Simulation summary

DFT (r2SCAN) gives N_O near the a-Al₂O₃/a-InGaZn₄O₇ interface (interface 1, depth 5.2 Å into a-Al₂O₃, 3 aluminum neighbors) (remark: one site in one model; the same calculation in HSE06 missed its lab check) an E(+1/-1) − E_V, with E_V of amorphous InGaZn₄O₇ of 1.16 eV. hybrid DFT (HSE06) gives C interstitial near the amorphous HfO₂/amorphous InGaZn₄O₇ interface (4.5 Å into the amorphous InGaZn4O7 from interface 2, bonded to 3 O at charge +4, bonded to 1 Ga + 2 O at charge +2) (remark: one site in one model; a metastable level; the glass itself may hold the carrier; includes a wider rearrangement of the stack; the defect moves or rebonds away from this site; not converged with the cell's size; this method missed its lab check) an E(+3/+2) − E_V, with E_V of amorphous InGaZn₄O₇ of 1.94 eV, a trap depth below the conduction band of amorphous InGaZn₄O₇, +3/+2 transition of 0.53 eV, an E(+3/+2) − E_V, with E_V of amorphous HfO₂ of 1.97 eV and a trap depth below the conduction band of amorphous HfO₂, +3/+2 transition of 3.58 eV.